- lithium tantalum niobium oxide (Li2TaNbO6) (space group R3, No. 146), V_Nb^{0}, 40-atom supercell: DFT-PBE average displacement of first-nearest-neighbor atoms away from the defect site 0.291 Å, displacement d_max of the most displaced host atom 0.826 Å